Computed values

amorphous InGaZnO4 quenched at 270 K/ps, O atom (bonded to 3 In and 1 Zn; 3.67 Å from the defect) at interstitial H (charge +1; as a hydroxyl; nearest metals In at 2.6 Å, In at 2.7 Å, In at 2.8 Å, Ga at 2.8 Å and Zn at 2.9 Å); HSE06 on r2SCAN geometries (remark: such values missed their lab check; a learned potential made the glass; includes a lasting rearrangement of the glass); ¹⁷O QCC (C_Q) 1.56 MHz